Computed values

Calculations on MnCu4Au (Cmmm) with r2SCAN yield a theoretical E_gap with SO coupling of 0.00 eV.

Calculations on Ni8Pt2Sb (C2/m) with r2SCAN yield a theoretical E_gap with SO coupling of 0.00 eV.

Calculations on BaZnSn (P63/mmc) with HSE06 yield a theoretical E_gap with SO coupling of 0.00 eV.

Calculations on LaBiSe (P4/nmm) with HSE06 yield a theoretical E_gap with SO coupling of 0.00 eV.